{"formula": "4H-SiC", "sg": "P63mc", "case": "Co on Si's site, 4H polytype, hexagonal (h) Si site, charge +1, no free-carrier scattering, 1e20 defects/cm³, averaged over directions", "xc": "PBEsol (partly with r2SCAN force constants) + T-matrix and Boltzmann transport", "remark": "the same calculation in r2SCAN missed its lab check on dopants that give free carriers; from a small supercell, whose images affect the defect strongly", "κ_L (300 K, defect mass perturbation only) [W/(m K)]": 264}